Simulation summary

We ran r²SCAN on GdCrO3 (Pnma) and found that its D_calc is 7.67 g/cm³, its energy relative to the most stable decomposition products is -76 meV atom⁻¹ and its cohesive energy Ec is 6.36 eV/atom. In the lab, it shows a density of 7.662 g/cm³ (perovskite, from unit-cell volume).